Crystal & Space group & Case & Functional & Remark & Result \\
\hline
Ti4O5 & I4/m & Br_O (4-fold site), 1 in 20 & HSE06 & - & density of states within about 0.4 eV of the Fermi level 0.222 states/eV per atom \\
ilmenite-type ZnGeO3 & R-3 & Au_Zn, 1 in 8 & HSE06 & doubtful: it includes the strain energy of another functional's geometry & substitution energy 5.56 eV \\
B2 AlNi & - & Ir_Ni, 1 in 16 & r²SCAN & - & density of states within about 0.4 eV of the Fermi level 0.429 states/eV per atom \\
SnBr2 & P-3m1 & atomically thin sheet, 2 layers & MS2 & - & ionization energy 6.46 eV \\